formula	space group	theory	result	experimental value
AlInO3	Pnma	HSE06 hybrid DFT	E (HSE06) 299 GPa; HSE06 shear modulus G 117 GPa; bulk modulus (K) 221 GPa	-
Al2MnBeO6	Pna2_1	HSE06 hybrid DFT	E (HSE06) 385 GPa; HSE06 shear modulus G 156 GPa; HSE06 bulk modulus 238 GPa; specific modulus 91.3 GPa cm³/g	-
W10O3N15	P3m1	HSE06 hybrid DFT	E (HSE06) 327 GPa; HSE06 shear modulus G 125 GPa; HSE06 bulk modulus 287 GPa; longitudinal acoustic impedance ρv_L 73.7 MRayl	-
T′-CuLa2O4	I4/mmm	HSE06 hybrid DFT	E (HSE06) 171 GPa; HSE06 shear modulus G 66 GPa; bulk modulus (K) 139 GPa	CuLa2O4 (Cmce): Young's modulus = 161.1 GPa (ceramic, corrected to zero porosity), shear modulus = 63 GPa (ceramic, corrected to zero porosity), bulk modulus = 114.5 GPa (polycrystal, 298 K, high-density powder samples)
Pb2CuSi2O7Cl	P4bm	HSE06 hybrid DFT	E (HSE06) 105 GPa; shear modulus of elasticity 41.5 GPa; HSE06 bulk modulus 75 GPa; Poisson ratio of the polycrystal 0.267	-
Al2MnBO6	Pnma	HSE06 hybrid DFT	E (HSE06) 327 GPa; HSE06 shear modulus G 131 GPa; HSE06 bulk modulus 212 GPa; specific modulus 79.1 GPa cm³/g	-
V3Ta2Al5O14N2	P1	HSE06 hybrid DFT	E (HSE06) 312 GPa; HSE06 shear modulus G 122 GPa; bulk modulus (K) 236 GPa	-
Ni3CuO4	Cmmm	HSE06 hybrid DFT	E (HSE06) 243 GPa; HSE06 shear modulus G 94 GPa; HSE06 bulk modulus 194 GPa; specific modulus 35.7 GPa cm³/g	-
Zn2V3O8	P63mc	HSE06 hybrid DFT	E (HSE06) 133 GPa; HSE06 shear modulus G 49 GPa; bulk modulus (K) 166 GPa	-